Q: What does rev-vdW-DF2 give for AlVSe4 (space group P2/m)?
A: The density is 5.107 g/cm³, the mean distance to the nearest neighbour is 2.497 Å, the lattice constant a is 6.233 Å, the lattice constant b is 3.403 Å, the lattice constant c is 6.363 Å and the β of the conventional cell is 108.4 °.

Task: estimate the optB88-vdW result for Sn₆GeC₅ (space group P3m1, trigonal) (remark: doubtful: it includes the strain energy of another functional's geometry).
Answer: formation energy 0.91 eV per atom

Task: estimate the HSE06 result for NaSrRhF6 (space group P312) (+1.6% biaxial strain in the (0001) plane).
Answer: strain normal to the (0001) plane -2.175 %

Q: What does r2SCAN give for AgNi₂S₄ (space group P2/m, monoclinic) (at a pressure of 9 GPa)?
A: The lattice constant a is 5.701 Å, the lattice constant b is 6.906 Å, the lattice constant c is 5.968 Å, the density is 5.410 g/cm³, the mean distance to the nearest neighbour is 2.230 Å and the shortest distance from S to its first shell of neighbours is 2.169 Å.

Q: What does LDA give for NbC (space group F-43m, cubic) (remark: doubtful: it includes the strain energy of another functional's geometry)?
A: The formation energy is 0.06 eV per atom.
Experimentally, NbC (Fm-3m) has a formation enthalpy of -33.2 kcal/mol, or -0.72 eV/atom (298 K).

Task: estimate the PET-OMat-S (machine-learned potential) result for BiSnIn₂Au (space group P3m1, trigonal) (+3% biaxial strain parallel to (0001)).
Answer: energy relative to the unstrained cell 5.322 meV/atom and mean in-plane stress, positive in tension 0.868 GPa

Task: estimate the r2SCAN result for Re2AlGaSi2 (space group Pmma).
Answer: volume 13.6 Å³ per atom

Task: estimate the LDA result for Sn₂CaTe₃ (space group P-3m1, trigonal).
Answer: formation energy -0.72 eV per atom

Q: What does PET-OMAD-S (machine-learned potential) give for MgScPt4Ge2 (space group Amm2) (remark: without LO-TO splitting)?
A: The highest zone-center phonon frequency is 291 cm⁻¹.

Task: estimate the PBEsol+DMFT result for BaSrFe2O6 (space group P4/mmm) (+4.5% shear strain between [001] and [100]).
Answer: largest lasting moment of a d shell in the paramagnet 3.758 μB and largest instantaneous moment of a d shell 3.920 μB

Task: estimate the SevenNet-0 (machine-learned potential) result for Hg₃BeTe₄ (space group I-42m, tetragonal).
Answer: bulk modulus 35 GPa

Q: What does HSE06 give for Sr4MgZnSb4 (space group Cm)?
A: The theoretical band gap is 1.18 eV.

Task: estimate the PBEsol result for NiCo₂SrF₈ (space group P2/m, monoclinic) (remark: not the ground state).
Answer: net magnetic moment 0.67 μB per atom

Q: What does TASK give for Ti2GaN (space group P63/mmc)?
A: The density of states within about 0.2 eV of the Fermi level is 0.369 states/eV per atom.

Task: estimate the rev-vdW-DF2 result for RhSeSO₈ (space group Cm, monoclinic) (at a pressure of 8 GPa).
Answer: theoretical band gap 0.00 eV

Task: estimate the MACE-MPA-0 (machine-learned potential) result for Cr7Ga (space group I4/mmm).
Answer: formation energy 0.03 eV per atom

Q: What does r2SCAN give for BaSrBiSbO6 (space group F-43m)?
A: The theoretical band gap is 2.19 eV.

Q: What does GLLB-SC give for KRbCd2Ir2Cl12 (space group C2) (+2% uniaxial strain along [100])?
A: The theoretical band gap is 3.83 eV.

Q: What does HSE06+D3 give for TiHf₂S₄Se₂ (space group Cm, monoclinic) (+0.5% biaxial strain parallel to (001))?
A: The lattice constant a is 18.70 Å, the lattice constant b is 3.606 Å, the lattice constant c is 6.082 Å, the density is 5.596 g/cm³, the mean distance to the nearest neighbour is 2.498 Å and the shortest distance from Ti to its first shell of neighbours is 2.434 Å.

Task: estimate the PBEsol result for Ga₃Co₂Fe (space group P4/mmm, tetragonal).
Answer: density of states within about 0.2 eV of the Fermi level 0.636 states/eV per atom, spin polarisation near the Fermi level -29.37 % and largest spin moment on one atom 0.274 μB

Q: What does HSEsol give for CoRu₃MoTi₃ (space group P4mm, tetragonal) (+1% biaxial strain parallel to (100)) (remark: doubtful)?
A: The energy relative to the unstrained cell is 4.293 meV/atom and the mean in-plane stress, positive in tension is 4.765 GPa.

Q: What does r2SCAN give for MoW₄Ta₅ (space group P4/mmm, tetragonal) (+3% axial strain along [110] at fixed cross-section)?
A: The density of states within about 0.2 eV of the Fermi level is 0.704 states/eV per atom and the uniaxial stress, positive in tension is 9.627 GPa.

Q: What does HSE06 give for Tl2InBr4Cl (space group I4mm) (on the lattice of Cs2InBr4Cl)?
A: The theoretical smallest direct gap is 4.175 eV.

Q: What does rSCAN give for BiHfMg₂O₆ (space group R3, rhombohedral) (+2.4% biaxial strain parallel to (0001))?
A: The density of states within about 0.2 eV of the Fermi level is 0.487 states/eV per atom.